r²SCAN ΔSCF predicts that Ge on Ga's site next to N on O's site in beta-Ga2O3 (C2/m) (charge 0, on the Ga site with 4 O at 1.84 to 1.87 Å and the O site with 4 Ga at 1.87 to 2.07 Å, atom: O with 1 Ge at 1.80 Å and 2 Ga at 1.88 to 1.99 Å, 1.8 Å from the defect) (remark: such values missed their lab check) has a ΔE_B(O 1s) relative to the same site in the perfect lattice of 0.52 eV, an O 1s XPS chemical shift vs. the mean of all oxygen sites in the defect-free crystal of 0.65 eV, an initial-state contribution to the O 1s core-level shift relative to the same site in the perfect crystal of 0.59 eV and a core-hole screening component of the oxygen 1s XPS chemical shift vs. the same crystallographic site in the defect-free crystal of -0.07 eV.
PBEsol ΔSCF on HSE06+D3(BJ) geometries gives an O atom (bonded to 1 H at 0.96 Å and 3 Hf at 2.17 to 2.61 Å; 1.3 Å into the amorphous HfO2 from the interface) in a stack of amorphous HfO₂ on single-layer MoS₂ (remark: atoms' shifts narrowly missed their lab check; one small model of the interface) a ΔBE(O 1s) vs. the amorphous HfO₂ interior mean of 1.07 eV, an initial-state O 1s core-level shift with respect to the average line position inside the a-HfO₂ of 0.52 eV and a final-state term of ΔE_B(O 1s) relative to the mean line inside the a-HfO₂ of 0.55 eV.
RPBE ΔSCF on r²SCAN+rVV10 geometries predicts that an O atom (bonded to O, and to Al of the surface; one of 2 alike) of intact adsorbed O3 on bare Al(111) surface (coverage 0.91 × 10¹⁴ cm⁻²) (remark: not checked against measurements; at best metastable, as a reacted form is lower) has an O 1s binding energy plus the adsorbate-free surface's work function, minus the same level's binding energy for O bonded to O in gas-phase O₃ of -6.90 eV.
r²SCAN ΔSCF on HSE06 geometries predicts that an O atom (bonded to 1 Si at 1.63 Å and 1 Hf at 1.99 Å with an angle of 103°; 2.2 Å from the defect's centre; 0.5 Å into the amorphous SiO2 from the interface) at interstitial H (charge -1; 1.3 Å into the amorphous SiO2 from the interface) in a stack of monoclinic HfO2(001) on amorphous SiO2 (remark: atoms' shifts narrowly missed their lab check; one small model of the interface; includes this model's interface dipole; not converged with the cell's size) has a ΔBE of O 1s (reference: mean line inside monoclinic HfO₂, defect absent) of -1.02 eV.